{"compound": "Ga-Zn-O in the amorphous phase (Ga:Zn at. ratio 5:1)", "system": "Ga atom (bonded to 5 O at 1.86 to 2.11 Å), quenched structure 5, no defects", "method": "LAK on r²SCAN geometries", "remark": "such values missed their lab check; a learned potential made the glass", "quadrupole coupling C_Q of ⁷¹Ga [MHz]": -16.9}
{"compound": "a-Ga₂O₃", "system": "Ga atom (bonded to 5 O; to 4 O without the defect; 3.20 Å from the defect) at an O vacancy (charge +2; the missing O was bonded to 3 Ga; nearest metals Ga at 1.9 Å, Ga at 2.4 Å, Ga at 2.7 Å, Ga at 3.0 Å and Ga at 3.2 Å)", "method": "HSE06 on r²SCAN geometries", "remark": "such values missed their lab check; a learned potential made the glass", "quadrupole coupling C_Q of ⁷¹Ga [MHz]": -16.6}
{"compound": "Ga-Zn-O in the amorphous phase (Ga:Zn at. ratio 2:1)", "system": "Ga atom (with a share of the trapped electrons; neighbours O at 1.86, 1.99 and 2.04 Å; nearest metal Zn at 2.56 Å; 3.43 Å from the defect) at interstitial H (charge -1; as a hydroxyl; nearest metals Ga at 2.4 Å, Ga at 2.4 Å, Ga at 2.7 Å, Zn at 2.8 Å and Ga at 3.1 Å)", "method": "HSE06 on r²SCAN geometries", "remark": "such values missed their lab check; a learned potential made the glass; metals trap two of the electrons; includes a lasting rearrangement of the glass", "quadrupole coupling C_Q of ⁷¹Ga [MHz]": -32.3, "field-gradient asymmetry η": 0.56}
{"compound": "Ga-Zn-O in the amorphous phase (Ga:Zn at. ratio 1:1)", "system": "Ga atom (bonded to 5 O; 3.65 Å from the defect) at an O vacancy with one H 2.2 Å away (charge -1; as H on metal; the missing O was bonded to 1 Ga and 3 Zn; the metals nearest to the vacant site are Ga at 1.5 Å, Zn at 1.7 Å, Zn at 1.8 Å, Zn at 2.0 Å and Ga at 3.3 Å)", "method": "DFT (r2SCAN)", "remark": "such values missed their lab check; a learned potential made the glass; metals trap two of the electrons", "quadrupole coupling C_Q of ⁷¹Ga [MHz]": -25.5, "field-gradient asymmetry η": 0.71}
{"compound": "amorphous multicomponent oxide with In, Ga and Zn cations in a mole ratio of 1:2:1", "system": "Ga atom (bonded to 4 O; to 5 O without the defect; 2.10 Å from the defect) at an O vacancy (charge +2; the missing O was bonded to 2 Ga and 2 Zn; nearest metals Ga at 2.1 Å, Zn at 2.2 Å, Zn at 2.5 Å, Ga at 2.6 Å and Ga at 3.4 Å)", "method": "HSE06 on r²SCAN geometries", "remark": "such values missed their lab check; a learned potential made the glass", "quadrupole coupling C_Q of ⁷¹Ga [MHz]": 23.0}
{"compound": "amorphous In-Ga oxide (In:Ga = 1:2)", "system": "Ga atom (bonded to 5 O at 1.83 to 2.28 Å), defect-free, quenched sample 6", "method": "LAK on r²SCAN geometries", "remark": "such values missed their lab check; a learned potential made the glass", "quadrupole coupling C_Q of ⁷¹Ga [MHz]": 16.4}
{"compound": "amorphous multicomponent oxide with In, Ga and Zn cations in a mole ratio of 1:4:1", "system": "Ga atom (bonded to 4 O; 3.95 Å from the defect) at interstitial H (charge -1; as a hydroxyl; nearest metals Zn at 2.3 Å, Ga at 2.3 Å, In at 2.5 Å, Ga at 2.8 Å and Ga at 3.0 Å)", "method": "HSE06 on r²SCAN geometries", "remark": "such values missed their lab check; a learned potential made the glass; metals trap two of the electrons, and in HSE06 such forms are almost never as stable as charge +1; the sign means little, as η is near 1", "quadrupole coupling C_Q of ⁷¹Ga [MHz]": -9.8}
{"compound": "amorphous In-Ga oxide (In:Ga = 1:5)", "system": "Ga atom (bonded to 5 O at 1.88 to 2.30 Å), defect-free, quenched sample 4", "method": "LAK on r²SCAN geometries", "remark": "such values missed their lab check; a learned potential made the glass", "quadrupole coupling C_Q of ⁷¹Ga [MHz]": -22.8}